{"formula": "scandium yttrium aluminum nitride ScYAlN3", "sg": "P3m1, #156", "xc": "GGA-PBEsol", "remark": "doubtful: the gap is so narrow that the bands may be inverted", "electron effective mass m* [m₀]": 0.27}
{"formula": "Ga6Al2TeSe7", "sg": "P3m1, #156", "case": "(10-10) plane strained biaxially by -0.5%", "xc": "LDA", "remark": "doubtful", "electron effective mass m* [m₀]": 0.12}
{"formula": "Ga2Ge4O11", "sg": "P-1, #2", "xc": "LDA", "electron effective mass m* [m₀]": 0.37}
{"formula": "Sn3S2Se4", "case": "nanosheet, biaxially strained in plane by -0.8%", "xc": "optB88-vdW", "remark": "doubtful", "electron effective mass m* [m₀]": 0.34}
{"formula": "KBiZrTiO6", "sg": "Cm, #8", "xc": "GGA-PBE", "remark": "doubtful", "electron effective mass m* [m₀]": 2.02}
{"formula": "Sn3S4Se2", "sg": "P3m1, #156", "xc": "LDA", "electron effective mass m* [m₀]": 0.32}
{"formula": "cristobalite-type BPO4", "sg": "I-4, #82", "xc": "BLYP", "electron effective mass m* [m₀]": 0.59}
{"formula": "cadmium gallium oxide CdGa2O4", "sg": "I-4, #82", "xc": "r²SCAN", "electron effective mass m* [m₀]": 0.28}
{"formula": "HfZr3O8", "sg": "P1", "xc": "r²SCAN", "electron effective mass m* [m₀]": 1.53}
{"formula": "manganese oxide MnO2", "sg": "P4_2nm, #102", "case": "[110] axis strained by +1%, remaining dimensions unchanged", "xc": "r²SCAN", "electron effective mass m* [m₀]": 1.28}
{"formula": "PbCdBr4", "case": "sheet, +1% biaxial strain in its plane", "xc": "GGA-PBEsol", "remark": "doubtful: the result may have an error that comes from the set-up or the analysis", "electron effective mass m* [m₀]": 0.43}
{"formula": "lanthanum scandium aluminum oxide LaScAl2O6", "sg": "P4/mmm, #123", "xc": "LDA", "electron effective mass m* [m₀]": 0.72}
{"formula": "Si2GeO6", "sg": "C2, #5", "case": "uniaxial strain ∥ [010]: -0.5%", "xc": "GGA-PBE", "electron effective mass m* [m₀]": 0.55}
{"formula": "NaHZnP2O7", "sg": "P-1, #2", "case": "uniaxial strain ∥ [100]: +3%", "xc": "GGA-PBE", "electron effective mass m* [m₀]": 0.49}
{"formula": "W4SeTe7", "sg": "P3m1, #156", "xc": "rev-vdW-DF2", "remark": "doubtful", "electron effective mass m* [m₀]": 0.52}
{"formula": "lead bromide PbBr2", "sg": "P4_2/mnm, #136", "case": "(001) plane strained biaxially by +0.5%", "xc": "GGA-PBE", "electron effective mass m* [m₀]": 0.31}
{"formula": "GePS3", "sg": "Pc", "case": "on the lattice of SnPS3", "xc": "r2SCAN+rVV10", "electron effective mass m* [m₀]": 0.79}
{"formula": "Sr2HfGeO6", "sg": "Fm-3m", "xc": "WC", "electron effective mass m* [m₀]": 0.36}
{"formula": "Pb3AsPO8", "sg": "R3m, #160", "case": "at 8 GPa", "xc": "r²SCAN", "electron effective mass m* [m₀]": 0.59}
{"formula": "scandium indium nitride Sc3In2N5", "sg": "R-3m, #166", "case": "uniaxial strain ∥ [0001]: -1.2%", "xc": "GGA-PBEsol", "electron effective mass m* [m₀]": 0.62}
{"formula": "MgMnTe2", "sg": "P3m1", "xc": "LDA", "remark": "not the ground state; doubtful: the gap is so narrow that the bands may be inverted", "electron effective mass m* [m₀]": 3.18}
{"formula": "Mo2SSe3", "sg": "Imm2, #44", "case": "(010) plane strained biaxially by -1%", "xc": "rev-vdW-DF2", "remark": "doubtful", "electron effective mass m* [m₀]": 0.54}
{"formula": "ZrSiC2", "sg": "P63mc", "xc": "mBJ", "electron effective mass m* [m₀]": 0.27}
{"formula": "strontium calcium tin oxide SrCaSn2O6", "sg": "P4/mmm, #123", "case": "at the lattice parameters of SrPbSn2O6", "xc": "r²SCAN", "electron effective mass m* [m₀]": 0.22}
{"formula": "barium aluminum zirconium oxide BaAl2ZrO6", "sg": "I-42m, #121", "xc": "revPBE", "electron effective mass m* [m₀]": 2.07}
{"formula": "barium scandium niobium oxide Ba2ScNbO6", "sg": "P4/mmm, #123", "xc": "optB88-vdW", "remark": "doubtful", "electron effective mass m* [m₀]": 0.45}
{"formula": "InAlPAs", "sg": "Pmm2, #25", "case": "sheared by +4.5% between the [100] and [001] axes", "xc": "rSCAN", "electron effective mass m* [m₀]": 0.30}
{"formula": "SnSiO4", "sg": "Pmn2_1, #31", "case": "(001) plane strained biaxially by +1%", "xc": "vdW-DF-C09", "electron effective mass m* [m₀]": 0.27}
{"formula": "4H-SiC", "sg": "P6_3mc, #186", "case": "(11-20) plane strained biaxially by +1%", "experiment": "unstrained SiC (4H, P63mc): electron mass = 0.36 m_e (conductivity)", "xc": "GGA-PBE", "electron effective mass m* [m₀]": 0.36}
{"formula": "barium titanium oxide Ba3TiO5", "sg": "I4/mcm, #140", "xc": "vdW-DF2", "remark": "doubtful", "electron effective mass m* [m₀]": 1.52}
{"formula": "In2Ga4AlP7", "sg": "Imm2", "xc": "GGA-PBE", "electron effective mass m* [m₀]": 0.18}
{"formula": "HfSiC2", "sg": "P6_3mc, #186", "xc": "GGA-PBEsol", "electron effective mass m* [m₀]": 0.49}